With r2SCAN+rVV10, we obtain for CdAlBiTe (R3m, No. 160) a mean on-site force constant Φii of Cd of 77 N/m, a mean on-site force constant Φii of Al of 115 N/m, a mean on-site force constant Φii of Bi of 123 N/m and a mean on-site force constant Φii of Te of 110 N/m.

With r2SCAN, we obtain for CaMg₂As₂ (P-3m1, No. 164) a mean on-site force constant Φii of Ca of 63 N/m, a mean on-site force constant Φii of Mg of 91 N/m and a mean on-site force constant Φii of As of 113 N/m.

Calculations on SrCaCoF₇ (Pnma, No. 62) with r2SCAN+U yield a mean on-site force constant Φii of Sr of 126 N/m, a mean on-site force constant Φii of Ca of 140 N/m, a mean on-site force constant Φii of Co of 374 N/m and a mean on-site force constant Φii of F of 106 N/m.

With r2SCAN+rVV10, we obtain for Au₂SbS₂ (C2/m, No. 12) a mean on-site force constant Φii of Au of 124 N/m, a mean on-site force constant Φii of Sb of 121 N/m and a mean on-site force constant Φii of S of 166 N/m.

With r2SCAN, we obtain for ZrFeRhAl (F-43m, No. 216) a mean on-site force constant Φii of Zr of 233 N/m, a mean on-site force constant Φii of Fe of 142 N/m, a mean on-site force constant Φii of Rh of 187 N/m and a mean on-site force constant Φii of Al of 129 N/m.

Calculations on AgCoF₅ (C2/c, No. 15) with r2SCAN+U yield a mean on-site force constant Φii of Ag of 212 N/m, a mean on-site force constant Φii of Co of 347 N/m and a mean on-site force constant Φii of F of 116 N/m.

With r2SCAN, we obtain for YbPdGa₂ (Cmcm, No. 63) a mean on-site force constant Φii of Yb of 84 N/m, a mean on-site force constant Φii of Pd of 97 N/m and a mean on-site force constant Φii of Ga of 90 N/m.

With r2SCAN+U, we obtain for Ba₂CoSi₂O₇ (C2/c, No. 15) a mean on-site force constant Φii of Ba of 97 N/m, a mean on-site force constant Φii of Co of 207 N/m, a mean on-site force constant Φii of Si of 730 N/m and a mean on-site force constant Φii of O of 278 N/m.